Computed values

| compound | symmetry | lab value | method | remark | formation energy [eV/atom] |
|---|---|---|---|---|---|
| BiSc$_6$InN$_8$ | C2/m | - | DFT (LDA) | - | -1.6 |
| ordered Si$_{1.5}$Ge$_{1.5}$N$_4$ | Pm | - | MACE-MPA-0 (machine-learned potential) | - | -0.6 |
| potassium hexabromostannate(IV) (K$_2$SnBr$_6$) | P4/mnc | K2SnBr6 (phase not stated): formation enthalpy = -1218 kJ/mol (298 K) | DFT (r2SCAN) | - | -1.5 |
| HfCrN2 | P-6m2 | - | PET-OMat-S (machine-learned potential) | - | -0.8 |
| ordered In$_{0.75}$Al$_{0.25}$S | I-42m | - | DFT-PBEsol | - | -0.6 |
| tetragonal bismuth iron oxide | - | - | DFT-PBE | not the ground state | -1.2 |
| ScSb5O12 | R-3m | - | DFT-PBEsol | - | -1.6 |
| Ba$_3$Ti$_2$SnO$_9$ | Cm | - | revPBE | doubtful: it includes the strain energy of another functional's geometry | -2.6 |
| orthorhombic zinc tin nitride | Pna2$_1$ | - | PET-OMat-S (machine-learned potential) | - | 0.0 |
| AgBiBr$_4$ | R-3m | - | PET-MAD-S 1.6 (machine-learned potential) | doubtful: it includes the strain energy of another functional's geometry | -0.5 |
| NaGaP$_2$S$_7$ | C2 | - | PET-OMat-S (machine-learned potential) | - | -0.4 |
| anticotunnite dicesium selenide | - | - | DFT-PBE | - | -1.1 |
| HfWO$_5$ | Pmm2 | - | DFT (r2SCAN) | doubtful: it includes the strain energy of another functional's geometry | -2.7 |
| NbW$_4$Ge$_3$Si$_7$ | Cm | - | r2SCAN+SOC | doubtful: it includes the strain energy of another functional's geometry | -0.2 |
| CdCoO$_2$ | Pmmm | - | DFT-PBE | - | -0.6 |
| ZrIrSi | Pnma | - | PET-OMAD-S (machine-learned potential) | - | -1.2 |
| InGa2PAs2 | Imm2 | - | PET-OMAD-S (machine-learned potential) | - | -0.3 |
| CaMgCuO3 | Imm2 | - | DFT-PBEsol | - | -2.0 |
| Tl$_3$Al | P-6m2 | - | DFT-PBE | - | 0.1 |
| CrTaNb$_2$N$_4$ | R-3m | - | DFT-PBEsol | - | -1.0 |
| HfVH$_3$ | Cmcm | - | DFT-PBE | - | -0.2 |
| hexagonal W₃ReS₈ | P-6m2 | - | WC | doubtful: it includes the strain energy of another functional's geometry | -0.8 |
| TiNiGe$_2$Si$_2$ | F222 | - | DFT-PBEsol | doubtful: it includes the strain energy of another functional's geometry | -0.2 |
| KFeSnO4 | Pnma | - | PBE+U | - | -1.8 |
| Eu$_4$HgSnS$_6$ | P-3m1 | - | PET-OMat-S (machine-learned potential) | - | -1.5 |
| Cd$_3$HgZn$_2$Se$_6$ | P3m1 | - | optB88-vdW | - | -0.6 |
| Mn2TeSe | P3m1 | - | SCAN | doubtful: it includes the strain energy of another functional's geometry | -0.6 |
| EuNb$_3$W$_3$Sn$_5$ | R-3m | - | PBE+U | - | 0.0 |
| TaTiSi$_4$ | F222 | - | optB88-vdW | doubtful: it includes the strain energy of another functional's geometry | -0.4 |
| In$_5$GaAs$_6$ | Pm | - | PET-OMAD-S (machine-learned potential) | - | -0.2 |
| PdAg$_4$Cd$_2$In | R-3m | - | MACE-MPA-0 (machine-learned potential) | - | -0.1 |
| Ga3NAsSb | P3m1 | - | PET-MAD-S 1.6 (machine-learned potential) | - | 0.0 |